Task: estimate the DFT (r2SCAN) result for BaSrHf3O8 in Cm, #8.
Answer: formation energy from the elements -3.60 eV/atom

Q: What does hybrid DFT (HSE06) give for Ta3C2P in P6_3/mmc, #194?
A: The formation energy from the elements is -0.81 eV/atom.

Q: What does SOGGA give for CsKIn2O2 in Cm (remark: doubtful: it includes the strain energy of another functional's geometry)?
A: The formation energy from the elements is -1.06 eV/atom.

Q: What does r2SCAN+D3(BJ) give for LuHgOS in Cmme?
A: The formation energy from the elements is -1.94 eV/atom.

Q: What does r2SCAN+SOC give for Pt3P2 in P-4m2, #115?
A: The formation energy from the elements is -0.25 eV/atom.

Task: estimate the MACE-MPA-0 (machine-learned potential) result for Sr4Ta2O9 in P6_3/m, #176.
Answer: formation energy from the elements -3.17 eV/atom

Task: estimate the SCAN result for HfRh4Zn2Ga in P4/mmm.
Answer: formation energy from the elements -0.83 eV/atom

Task: estimate the optB88-vdW result for Sc4Ag4Al3In in Imm2, #44 (remark: doubtful: it includes the strain energy of another functional's geometry).
Answer: formation energy from the elements -0.39 eV/atom

Q: What does r2SCAN-L give for YIr3B2 in P6/mmm?
A: The formation energy from the elements is -0.68 eV/atom.

Q: What does r2SCAN+rVV10 give for Ag3Co in I4/mmm, #139 (remark: not the ground state)?
A: The formation energy from the elements is 0.27 eV/atom.

Q: What does DFT (r2SCAN) give for Rh3Cu6InSn2 in C2/m?
A: The formation energy from the elements is -0.17 eV/atom.

Task: estimate the rVV10 result for TiSnS3Te in P3m1, #156.
Answer: formation energy from the elements -0.76 eV/atom

Q: What does DFT-PBEsol give for HfTaNbAl9 in Fmm2, #42?
A: The formation energy from the elements is -0.38 eV/atom.

Task: estimate the DFT (LDA) result for Tl2AsF5 in I4mm, #107.
Answer: formation energy from the elements -2.03 eV/atom

Q: What does DFT-PBEsol give for SrRuRhAs2 in I-4m2?
A: The formation energy from the elements is -0.76 eV/atom.

Q: What does hybrid DFT (HSE06) give for CdHg2SnTe4 in I-4, #82?
A: The formation energy from the elements is -0.25 eV/atom.

Q: What does DFT (r2SCAN) give for TiP4 in C2/m?
A: The formation energy from the elements is -0.46 eV/atom.

Q: What does PET-MAD-S 1.6 (machine-learned potential) give for Sn2S5 in C2/m, #12?
A: The formation energy from the elements is -0.05 eV/atom.

Task: estimate the MACE-MPA-0 (machine-learned potential) result for W3MoRu2 in P4/mmm.
Answer: formation energy from the elements 0.21 eV/atom

Task: estimate the rMS-RPBEl result for BaMoSbO6 in P312.
Answer: formation energy from the elements -1.91 eV/atom

Task: estimate the DFT (r2SCAN) result for Ta2WRu in Fm-3m.
Answer: formation energy from the elements -0.32 eV/atom

Task: estimate the DFT (LDA) result for WAg8 in I4/mmm (remark: doubtful: it includes the strain energy of another functional's geometry).
Answer: formation energy from the elements 0.33 eV/atom

Task: estimate the hybrid DFT (HSE06) result for Na4SrAs2 in R-3m (remark: doubtful: it includes the strain energy of another functional's geometry).
Answer: formation energy from the elements -0.66 eV/atom

Q: What does DFT (r2SCAN) give for CaMgGe2Al in I-4m2, #119?
A: The formation energy from the elements is -0.40 eV/atom.

Task: estimate the DFT (r2SCAN) result for KBrCl2 in P63/mmc.
Answer: formation energy from the elements -1.22 eV/atom

Q: What does MS-PBEl give for Ir2InGe in P4/mmm, #123?
A: The formation energy from the elements is -0.11 eV/atom.

Q: What does BEEF-vdW give for Cu2HgTiTe4 in I-42m, #121?
A: The formation energy from the elements is -0.21 eV/atom.

Task: estimate the hybrid DFT (HSE06) result for W2GeSi3 in P4mm, #99.
Answer: formation energy from the elements -0.25 eV/atom

Task: estimate the PET-MAD-S 1.6 (machine-learned potential) result for Cs2SrSn2S4 in C2/m.
Answer: formation energy from the elements -1.30 eV/atom

Q: What does rMS-RPBEl give for Sc2S in P63/mmc?
A: The formation energy from the elements is -1.13 eV/atom.

Q: What does hybrid DFT (HSE06) give for CuAuCdGeS3Te in P1 (remark: doubtful: it includes the strain energy of another functional's geometry)?
A: The formation energy from the elements is -0.32 eV/atom.

Q: What does r2SCAN+SOC give for Be2HgZnS4 in Cm, #8 (remark: doubtful: it includes the strain energy of another functional's geometry)?
A: The formation energy from the elements is -0.83 eV/atom.